Computed values

Rh<sub>2</sub>Ni<sub>3</sub>Fe<sub>3</sub> in Pmmm by DFT (r2SCAN) → electrons per atom (filled shells, Fe 3d) 6.6, band centre from the Fermi level (filled shells, Fe 3d) -3.21 eV, electrons per atom (filled shells, Ni 3d) 8.8, band centre from the Fermi level (filled shells, Ni 3d) -2.12 eV, electrons per atom (filled shells, Rh 4d) 8.5, band centre from the Fermi level (filled shells, Rh 4d) -2.84 eV
CuNi<sub>3</sub>Ca<sub>4</sub> in Pmm2 by DFT (r2SCAN) → electrons per atom (filled shells, Ni 3d) 9.1, band centre from the Fermi level (filled shells, Ni 3d) -1.55 eV, electrons per atom (filled shells, Cu 3d) 9.8, band centre from the Fermi level (filled shells, Cu 3d) -3.17 eV
Sc<sub>2</sub>Y<sub>2</sub>Ge<sub>2</sub>C in I4/mmm by DFT (r2SCAN) → electrons per atom (filled shells, C 2p) 3.4, band centre from the Fermi level (filled shells, C 2p) -2.72 eV
Ga<sub>4</sub>Pt<sub>3</sub>Pd in R3 by DFT (r2SCAN) → electrons per atom (filled shells, Ga 4p) 2.1, band centre from the Fermi level (filled shells, Ga 4p) -4.52 eV
MnNiRb<sub>2</sub>Cl<sub>6</sub> in R-3m by r2SCAN+U+rVV10 → electrons per atom (filled shells, Cl 3p) 5.7, band centre from the valence band top (filled shells, Cl 3p) -2.11 eV
Sn<sub>2</sub>Sr<sub>3</sub>Ge<sub>2</sub> in Immm by DFT (r2SCAN) → electrons per atom (filled shells, Ge 4p) 3.2, band centre from the Fermi level (filled shells, Ge 4p) -2.97 eV
C<sub>7</sub>H<sub>8</sub>ClNO in P2<sub>1</sub>/c by r2SCAN+rVV10 → electrons per atom (filled shells, C 2p) 2.8, band centre from the valence band top (filled shells, C 2p) -5.01 eV, electrons per atom (filled shells, H 1s) 0.6, band centre from the valence band top (filled shells, H 1s) -5.54 eV, electrons per atom (filled shells, O 2p) 4.6, band centre from the valence band top (filled shells, O 2p) -3.07 eV
Bi<sub>2</sub>Pt<sub>7</sub>PdAs<sub>2</sub> in I4/mmm by DFT (r2SCAN) → electrons per atom (filled shells, Pd 4d) 9.2, band centre from the Fermi level (filled shells, Pd 4d) -2.63 eV, electrons per atom (filled shells, Pt 5d) 8.9, band centre from the Fermi level (filled shells, Pt 5d) -3.39 eV, electrons per atom (filled shells, Bi 6s) 1.9, band centre from the Fermi level (filled shells, Bi 6s) -11.06 eV
C16H21N3 in Cc by r2SCAN+rVV10 → electrons per atom (filled shells, C 2p) 2.8, band centre from the valence band top (filled shells, C 2p) -5.00 eV, electrons per atom (filled shells, H 1s) 0.7, band centre from the valence band top (filled shells, H 1s) -5.30 eV, electrons per atom (filled shells, N 2p) 3.5, band centre from the valence band top (filled shells, N 2p) -3.72 eV
BiRhSr<sub>2</sub>N in P4/mmm by r2SCAN+rVV10 → electrons per atom (filled shells, N 2p) 4.2, band centre from the Fermi level (filled shells, N 2p) -4.13 eV
ZrTi2Te in Cmcm by DFT (r2SCAN) → electrons per atom (filled shells, Zr 4d) 3.4, band centre from the Fermi level (filled shells, Zr 4d) -2.35 eV, electrons per atom (filled shells, Ti 3d) 3.0, band centre from the Fermi level (filled shells, Ti 3d) -1.40 eV, electrons per atom (filled shells, Te 5s) 1.6, band centre from the Fermi level (filled shells, Te 5s) -13.48 eV
Li<sub>2</sub>MnVP<sub>2</sub>O<sub>10</sub>H<sub>2</sub> in P-1 by r2SCAN+U → electrons per atom (filled shells, Mn 3d) 4.9, band centre from the valence band top (filled shells, Mn 3d) -4.13 eV, electrons per atom (filled shells, V 3d) 3.0, band centre from the valence band top (filled shells, V 3d) -2.07 eV, electrons per atom (filled shells, H 1s) 0.3, band centre from the valence band top (filled shells, H 1s) -7.20 eV
IrCaSiN in P4/nmm by DFT (r2SCAN) → electrons per atom (filled shells, Ir 5d) 8.2, band centre from the Fermi level (filled shells, Ir 5d) -3.61 eV, electrons per atom (filled shells, Si 3p) 2.4, band centre from the Fermi level (filled shells, Si 3p) -5.05 eV, electrons per atom (filled shells, N 2p) 4.6, band centre from the Fermi level (filled shells, N 2p) -3.10 eV
Ni7GeSb2 in I4/mmm by DFT (r2SCAN) → electrons per atom (filled shells, Ni 3d) 8.9, band centre from the Fermi level (filled shells, Ni 3d) -1.99 eV, electrons per atom (filled shells, Ge 4s) 1.5, band centre from the Fermi level (filled shells, Ge 4s) -10.15 eV, electrons per atom (filled shells, Ge 4p) 3.2, band centre from the Fermi level (filled shells, Ge 4p) -4.99 eV
KNa2CeI6 in R3 by r2SCAN+U → electrons per atom (filled shells, K 3p) 6.0, band centre from the valence band top (filled shells, K 3p) -13.09 eV, electrons per atom (filled shells, Ce 5d) 1.7, electrons per atom (filled shells, Ce 4f) 1.2, band centre from the valence band top (filled shells, Ce 4f) -0.07 eV, electrons per atom (filled shells, I 5p) 5.5
C<sub>20</sub>H<sub>24</sub>N<sub>8</sub>O<sub>6</sub>S<sub>6</sub> in P-1 by r2SCAN+rVV10 → electrons per atom (filled shells, N 2p) 3.6, band centre from the valence band top (filled shells, N 2p) -6.86 eV, electrons per atom (filled shells, S 3p) 3.0, band centre from the valence band top (filled shells, S 3p) -5.73 eV
Fe3Al2Si4 in Cmcm by DFT (r2SCAN) → electrons per atom (filled shells, Fe 3d) 7.2, band centre from the Fermi level (filled shells, Fe 3d) -2.24 eV, electrons per atom (filled shells, Al 3p) 2.1, band centre from the Fermi level (filled shells, Al 3p) -5.17 eV, electrons per atom (filled shells, Si 3p) 2.8, band centre from the Fermi level (filled shells, Si 3p) -5.03 eV
IrLaF<sub>6</sub> in P-31c by DFT (r2SCAN) → electrons per atom (filled shells, F 2p) 5.5, band centre from the valence band top (filled shells, F 2p) -5.04 eV
CaRuGa5 in P4/mmm by DFT (r2SCAN) → electrons per atom (filled shells, Ru 4d) 7.6, band centre from the Fermi level (filled shells, Ru 4d) -2.30 eV, electrons per atom (filled shells, Ga 4s) 1.2, band centre from the Fermi level (filled shells, Ga 4s) -6.15 eV, electrons per atom (filled shells, Ga 4p) 2.0, band centre from the Fermi level (filled shells, Ga 4p) -3.15 eV
Co<sub>3</sub>Ni<sub>2</sub>Te<sub>3</sub>O<sub>16</sub> in Cm by r2SCAN+U → electrons per atom (filled shells, Te 5p) 1.3, band centre from the valence band top (filled shells, Te 5p) -6.53 eV, electrons per atom (filled shells, O 2p) 4.9, band centre from the valence band top (filled shells, O 2p) -3.65 eV
Al<sub>2</sub>MgGeN<sub>4</sub> in I-42m by DFT (r2SCAN) → electrons per atom (filled shells, Al 3p) 0.9, band centre from the valence band top (filled shells, Al 3p) -2.89 eV, electrons per atom (filled shells, Ge 4s) 0.9, band centre from the valence band top (filled shells, Ge 4s) -9.52 eV, electrons per atom (filled shells, Ge 4p) 1.2, band centre from the valence band top (filled shells, Ge 4p) -3.49 eV
Cu<sub>3</sub>HfSi<sub>2</sub> in C2/m by DFT (r2SCAN) → electrons per atom (filled shells, Hf 5d) 3.3, band centre from the Fermi level (filled shells, Hf 5d) -2.90 eV, electrons per atom (filled shells, Cu 3d) 9.7, band centre from the Fermi level (filled shells, Cu 3d) -3.94 eV, electrons per atom (filled shells, Si 3p) 3.3, band centre from the Fermi level (filled shells, Si 3p) -4.22 eV
IrAl3 in Cmcm by DFT (r2SCAN) → electrons per atom (filled shells, Ir 5d) 8.2, band centre from the Fermi level (filled shells, Ir 5d) -3.91 eV, electrons per atom (filled shells, Al 3p) 2.1, band centre from the Fermi level (filled shells, Al 3p) -4.68 eV
ScTlCs<sub>2</sub>I<sub>6</sub> in R-3 by r2SCAN+rVV10 → electrons per atom (filled shells, I 5p) 5.5, band centre from the valence band top (filled shells, I 5p) -1.32 eV
C15H13Cl4N3Zn in Imm2 by r2SCAN+rVV10 → electrons per atom (filled shells, N 2p) 3.4, band centre from the valence band top (filled shells, N 2p) -5.71 eV, electrons per atom (filled shells, H 1s) 0.6, band centre from the valence band top (filled shells, H 1s) -6.11 eV, electrons per atom (filled shells, Zn 3d) 10, band centre from the valence band top (filled shells, Zn 3d) -4.76 eV
X2-Lu2SiO5 in C2/c by DFT (r2SCAN) → electrons per atom (filled shells, O 2p) 5.0, band centre from the valence band top (filled shells, O 2p) -2.41 eV
RhRuMgCe in Pmmm by DFT (r2SCAN) → electrons per atom (filled shells, Ce 5d) 2.8, band centre from the Fermi level (filled shells, Ce 5d) -2.73 eV, electrons per atom (filled shells, Ce 4f) 1.1, band centre from the Fermi level (filled shells, Ce 4f) -1.40 eV, electrons per atom (filled shells, Ru 4d) 7.5, band centre from the Fermi level (filled shells, Ru 4d) -1.89 eV
MgPdZn2 in I4/mmm by DFT (r2SCAN) → electrons per atom (filled shells, Pd 4d) 9.6, band centre from the Fermi level (filled shells, Pd 4d) -3.51 eV, electrons per atom (filled shells, Zn 3d) 10, band centre from the Fermi level (filled shells, Zn 3d) -7.68 eV
W<sub>6</sub>AgTe<sub>6</sub> in C2/m by r2SCAN+rVV10 → electrons per atom (filled shells, Te 5p) 4.3, band centre from the Fermi level (filled shells, Te 5p) -3.00 eV
SiN<sub>2</sub> in Pa-3 by DFT (r2SCAN) → electrons per atom (filled shells, Si 3p) 1.2, band centre from the valence band top (filled shells, Si 3p) -5.22 eV, electrons per atom (filled shells, N 2p) 3.9, band centre from the valence band top (filled shells, N 2p) -4.62 eV
RuNbTa<sub>2</sub> in Fm-3m by DFT (r2SCAN) → electrons per atom (filled shells, Ta 5d) 3.8, band centre from the Fermi level (filled shells, Ta 5d) -2.33 eV, electrons per atom (filled shells, Nb 4d) 4.5, band centre from the Fermi level (filled shells, Nb 4d) -1.90 eV, electrons per atom (filled shells, Ru 4d) 7.2, band centre from the Fermi level (filled shells, Ru 4d) -2.95 eV
Ir<sub>2</sub>LaO<sub>6</sub> in P-31m by DFT (r2SCAN) → electrons per atom (filled shells, O 2p) 4.8, band centre from the valence band top (filled shells, O 2p) -4.29 eV